First-principles data

Cl(0.5 ML, fourfold hollow)/Cu(100) in a c(2×2) structure, reaction MoO2Cl2 → MoO2Cl2 (which only trades Cl with the surface, and is left with no bond to it), 1.01 nm² cell by r2SCAN+rVV10 (remark: the saddle may be that of another motion) → Bader charge of the reacting Cu atom at the transition state 0.25 e, Bader charge of the reacting Mo atom at the transition state 2.45 e
amorphous HfO2 with 6.7 OH per 100 Å² of surface, reaction O-H* + Y(MeCp)3 → O-Y(MeCp)2* + MeCpH (Y(MeCp)3 = tris(methylcyclopentadienyl)yttrium) at a full inhibitor layer of (dimethylamino)trimethylsilane (bound by SiMe3(NMe2) + H* → SiC3H9* + C2H7N; 2.5 per nm²), 1.19 nm² cell, gas at 10 Pa by transition-state theory on HSE06-D3(BJ)//r2SCAN+rVV10 (remark: not checked against measurements; a surface atom is drawn up, over an unknown barrier; an unconfirmed saddle; one patch of a glass that a learned potential made; with estimated vibrations) → Arrhenius activation energy of the reaction from the adsorbed state (250 °C) 2.56 eV, log10 of the rate constant of the reaction from the adsorbed state in s⁻¹ (250 °C) -13.5, log10 of the reverse rate constant in s⁻¹ (250 °C) 6.4, log10 of the reaction probability per collision (250 °C) -23.1
disordered RuO2 layer on Ru(0001), with 3.8 OH per nm² (a model of ruthenium's native oxide), reaction Ru(EtCp)2 → C14H17Ru* + H* (by C-H scission; Ru(EtCp)2 = bis(ethylcyclopentadienyl)ruthenium) at a full inhibitor layer of butylphosphonic acid (bound by BuPO3H2 + OH* → PC4H10O3* + H2O; 3.8 per nm²), less one molecule per cell,, 1.57 nm² cell, gas at 10 Pa by transition-state theory on optB88-vdW//r2SCAN+rVV10 (remark: not checked against measurements; a higher saddle may lie on the way; an unconfirmed saddle; its electronic state is in doubt; one patch of a glass that a learned potential made; the reference layer relaxed to a lower form; with estimated vibrations) → log10 of the rate constant of the reaction from the adsorbed state in s⁻¹ (250 °C) -7.9
dried amorphous SiO2, with strained, exposed Si and 1.4 free OH per nm², reaction [C4H9S]* + Ru(tmm)(CO)3 → [C4H9S]Ru(tmm)(CO)2* + CO (Ru(tmm)(CO)3 = tricarbonyl(trimethylenemethane)ruthenium) at a full inhibitor layer of butanethiol (bound by BuSH → C4H9S* + H*; 0.7 per nm²), 1.45 nm² cell by HSE06-D3(BJ)//r2SCAN+rVV10 (remark: not checked against measurements; an unconfirmed saddle; one patch of a glass that a learned potential made; the slab has a lower form) → transition-state energy (relative to the separated reactants) 1.11 eV
bare W(110), reaction HfI4 → HfI3* + I* at a full inhibitor layer of aniline (bound by aniline → C6H6N* + ½ H2; 2.7 per nm²), 1.48 nm² cell by optB88-vdW//r2SCAN+rVV10 (remark: not checked against measurements; a higher saddle may lie on the way) → transition-state energy (relative to the separated reactants) -0.77 eV, activation barrier (from the adsorbed state) 0.27 eV, shift of the transition-state energy by the inhibitor (inhibited less uninhibited surface, each at its best site) 3.70 eV
bare TiN(100), reaction MoCl5 → MoCl4* + Cl* at a full inhibitor layer of isopropanol (bound by iPrOH → C3H7O* + ½ H2; 5.0 per nm²), 1.78 nm² cell, gas at 10 Pa by transition-state theory on r2SCAN+rVV10 (remark: not checked against measurements; each molecule is taken to wait as the bound ion; from a constrained structure, not a true saddle; the adsorbed precursor is ionized, so this holds only at about one per cell; with estimated vibrations) → Arrhenius activation energy of the reaction from the adsorbed state (400 °C) 0.17 eV, log10 of the prefactor of the reaction from the adsorbed state in s⁻¹ (400 °C) 10.8, log10 of the rate constant of the reaction from the adsorbed state in s⁻¹ (400 °C) 9.5, log10 of the forward rate per site in s⁻¹, ignoring the reverse reaction (400 °C) 4.1
Si0.5Ge0.5(100), with OH on each dimer's Si and H on its Ge, on alternate sides of the row, reaction Ge-H* + Ru(EtCp)2 → Ge-Ru(EtCp)* + EtCpH (Ru(EtCp)2 = bis(ethylcyclopentadienyl)ruthenium), 1.22 nm² cell, gas at 10 Pa by transition-state theory on rev-vdW-DF2//r2SCAN+rVV10 (remark: this method missed its lab check on sticking probabilities; a lower path may exist; crowded by its periodic images; one random arrangement of the alloy) → log10 of the net rate per site in s⁻¹, ignoring competing reactions (150 °C) -14.4, log10 of the net rate per site in s⁻¹, ignoring competing reactions (250 °C) -11.8, log10 of the net rate per site in s⁻¹, ignoring competing reactions (350 °C) -10.0, log10 of the net rate per site in s⁻¹, ignoring competing reactions (450 °C) -8.7
bare (110) face of molybdenum, reaction InCp → C5H4In* + H* (by C-H scission; InCp = (cyclopentadienyl)indium) at a full inhibitor layer of butanethiol (bound by BuSH → C4H9S* + ½ H2; 5.9 per nm²), less one molecule per cell,, 1.54 nm² cell by optB88-vdW//r2SCAN+rVV10 (remark: not checked against measurements) → reaction energy (from the separated reactants to the adsorbed products) -0.85 eV